monoclinic HfO2 [P21/c], S on O's site next to Sc on Hf's site, in its lowest form at each charge
functional: DD-r²SCAN
remark: not checked against measurements
V_rel (q = +3, E_F = VBM): 3.6 Å3
ΔV_rel (q = +3, E_F = E_C): 7.3 Å3
slope of defect formation energy vs. (001) biaxial tensile strain, charge state +3, Fermi level at VBM: -230 meV/%
∂E_form/∂ε for [100] uniaxial loading with free lateral relaxation, tensile strain positive, charge +3, Fermi energy at the VBM: 32 meV/%